{"compound": "Mo2TeSe3", "space_group": "P3m1", "method": "AMSET without the carriers' screening of phonons (r2SCAN's bands fitted to HSE06's, with spin-orbit coupling)", "μe (AMSET, 300 K) [cm² V⁻¹ s⁻¹]": 308, "(S²σ)_max (n-type, T = 300 K, AMSET) [μW/(cm K²)]": 32.5, "thermoelectric power from AMSET for 10¹⁹ electrons/cm³ at 300 K [μV K⁻¹]": -332, "ZT at optimal n-type doping (T = 300 K, assumed κL)": 0.57, "second-best-axis μn at 300 K computed with AMSET [cm² V⁻¹ s⁻¹]": 458, "intrinsic electron–polar-phonon scattering rate at 300 K [per ps]": 3.9}
{"compound": "Cu2ZnGeTe2S2", "space_group": "C2", "system": "temperature: 300, carriers: electrons, doping: 19", "method": "AMSET, without screening, in r2SCAN with spin-orbit coupling", "μe (AMSET, 300 K) [cm² V⁻¹ s⁻¹]": 1306, "thermoelectric power from AMSET for 10¹⁹ electrons/cm³ at 300 K [μV K⁻¹]": -139, "(S²σ)_max (n-type, T = 300 K, AMSET) [μW/(cm K²)]": 12.3}